First-principles data

[DFT (r2SCAN)] (011)-oriented FeMn₅ surface [#65]: E_surf = 2.10 J/m²
[DFT (r2SCAN)] Ag2BeSiTe4 [I-4], (121) surface: E_surf = 0.37 J/m²
[DFT (r2SCAN)] (010)-oriented SnAuNi surface [#62], spin-paired calculation: E_surf = 1.08 J/m²
[r2SCAN+rVV10] (112̄)-oriented CdAsP surface [#5]: E_surf = 0.73 J/m²
[r2SCAN+rVV10] (100)-oriented silicon monoselenide surface [#225]: E_surf = 0.33 J/m²
[DFT (r2SCAN)] (112)-oriented In₂MgGeN₄ surface [#121] (remark: may be polar): E_surf = 2.14 J/m²
[r2SCAN+rVV10] (023)-oriented AlHo₄S₂ surface [#63]: E_surf = 1.22 J/m²
[DFT (r2SCAN)] (100)-oriented Al₂Th₂C₃ surface [#58]: E_surf = 1.57 J/m²
[DFT (r2SCAN)] (103)-oriented Cu₂LiP₂ surface [#139]: E_surf = 0.78 J/m²
[DFT (r2SCAN)] (110)-oriented Al₄CaSrO₈ surface [#44]: E_surf = 1.84 J/m²
[DFT (r2SCAN)] (101)-oriented TiCa₂O₄ surface [#139] (remark: perhaps lowered by a distortion): E_surf = 0.97 J/m²
[DFT (r2SCAN)] (107)-oriented niobium monophosphide surface [#109]: E_surf = 2.40 J/m²
[DFT (r2SCAN)] (010)-oriented BaO₃ surface [#41]: E_surf = 0.41 J/m²
[r2SCAN+rVV10] (100)-oriented rock-salt calcium polonide surface: E_surf = 0.42 J/m²
[r2SCAN+rVV10] (001)-oriented diarsenic pentasulfide surface [#43] (remark: may be polar): E_surf = 0.29 J/m²
[DFT (r2SCAN)] (001)-oriented lead zirconate titanate 50/50 surface [#107]: E_surf = 0.75 J/m²
[r2SCAN+rVV10] (110)-oriented ZnCu₂SiTe₄ surface [#82]: E_surf = 0.56 J/m²
[DFT (r2SCAN)] Li2AgAsS4 [I-42m], (101) surface (remark: may be polar): E_surf = 0.55 J/m²
[DFT (r2SCAN)] (100)-oriented Al₂Ag₉Sr surface [#141]: E_surf = 0.96 J/m²
[DFT (r2SCAN)] (111̄)-oriented RuCa₃O₆ surface [#14]: E_surf = 1.05 J/m²
[DFT (r2SCAN)] (201̄)-oriented Mg₂TeO₅ surface [#15]: E_surf = 1.39 J/m²
[DFT (r2SCAN)] Sr5Cr3F19 [P1], (211) surface (remark: may be polar): E_surf = 0.59 J/m²
[DFT (r2SCAN)] (102)-oriented Al₂AgLiSe₄ surface [#82]: E_surf = 0.53 J/m²
[DFT (r2SCAN)] SrV2O5 [Pmmn], (111) surface: E_surf = 0.84 J/m²